Cr at the coincidence interface of Cu(111) with β-Si3N4(0001) (most stable site, one solute atom per 0.50 nm², matched at 9:1 surface cells, rotated by 0°, Si3N4 strained by -0.3% and -0.3%) was studied in r2SCAN (remark: an idealized interface, with no sites tried inside the Si3N4), where its minimum Cr-N distance from the solute equals 1.95 Å, its minimum Cr-Cu distance from the solute equals 2.52 Å, its minimum Cr-Si distance from the solute equals 2.57 Å, its Bader charge on the Cr solute atom equals 0.90 e, its Hirshfeld-projected local moment on the Cr impurity atom equals 3.13 μ_B and its chromium solute atomic volume from Voronoi analysis equals 12.8 Å^3.